First-principles data

| crystal | space group | case | functional | remark | result |
|---|---|---|---|---|---|
| hexagonal MoZnN2 | P-6m2 | - | SCAN+rVV10 | - | DOS within ~0.4 eV of EF 0.357 states/eV per atom |
| tetragonal Pd2ZrSi3 | I4/mmm | - | M11-L | - | DOS within ~0.4 eV of EF 0.332 states/eV per atom |
| rhombohedral Ni2CoPtSi8 | R-3m | 6 GPa | optB86b-vdW | - | DOS within ~0.4 eV of EF 0.215 states/eV per atom |
| monoclinic ordered Al0.5In0.5Bi2Se4 | P2/m | [100] axis strained uniaxially by +1% | PBEsol | doubtful: it relaxed to a cell whose proportions differ from the given one's by over 8% | DOS within ~0.4 eV of EF 0.394 states/eV per atom; elastic strain energy 0.353 meV/atom; uniaxial stress σ (positive in tension) 0.482 GPa |
| MnFePtNi | Pmmm | at 3 GPa | LDA | - | DOS within ~0.4 eV of EF 1.094 states/eV per atom; largest local spin magnetic moment μ_spin 2.832 Bohr magnetons |
| rhombohedral ZrRu5VN7 | R3m | lattice parameters set to VTi5ZrN7 values | PBEsol | - | DOS within ~0.4 eV of EF 0.713 states/eV per atom; spin polarisation near the Fermi level -5.40 %; largest local spin magnetic moment μ_spin 0.369 Bohr magnetons |
| tetragonal In8CuAgNi2 | P422 | - | optPBE-vdW | - | DOS within ~0.4 eV of EF 0.467 states/eV per atom |
| MoS2 | Pa-3 | at 2 GPa | r2SCAN | - | DOS within ~0.4 eV of EF 0.150 states/eV per atom; largest local spin magnetic moment μ_spin 2.087 Bohr magnetons |
| monoclinic Co8Pt3Fe | P2/m | - | r2SCAN | - | DOS within ~0.4 eV of EF 0.794 states/eV per atom; spin polarisation near the Fermi level -67.37 %; largest local spin magnetic moment μ_spin 3.070 Bohr magnetons |
| tetragonal NiFeRh2Zr8 | P4212 | biaxially strained by -0.75% in the (001) plane | SG4 | - | DOS within ~0.4 eV of EF 1.177 states/eV per atom |
| orthorhombic Rh5Lu2B4 | Fmmm | - | HSE06 | - | DOS within ~0.4 eV of EF 0.231 states/eV per atom |
| tetragonal MoTi2CN2 | I4mm | 8 GPa | PBEsol | - | DOS within ~0.4 eV of EF 0.424 states/eV per atom |